Simulation summary

crystal & system & theory & remark & direction-independent on-site spring constant k of rhenium [eV/Å²] \\
\hline
gallium arsenide (GaAs) & Re substitutional on Ga, electrically neutral & GGA-PBEsol & from a small supercell, whose images affect the defect strongly & 21.0 \\